DFT results

single Ag adatom on the bare wurtzite ZnO(10-10) surface
functional: r2SCAN+rVV10
remark: this method missed its lab check on barriers
hopping diffusion barrier in the second easiest direction: 0.384 eV

isolated Co adatom on Cu(110) under 3% biaxial compressive strain
functional: DFT-PBEsol
remark: not checked against measurements
hopping diffusion barrier in the second easiest direction: 1.621 eV
barrier for exchange with a surface atom: 0.232 eV

single Cu adatom on bare C54-TiSi2(001)
functional: RPBE
remark: the same calculation in r2SCAN+rVV10 missed its lab check on barriers; the adatom is only metastable, as it can enter the surface; a lower site may have been missed; the adatom is metastable, as it's lower once it enters or rearranges the surface; it may sink or react before it hops; the thin slab distorts; the surface is metastable, as it has a lower form
hopping diffusion barrier in the second easiest direction: 0.389 eV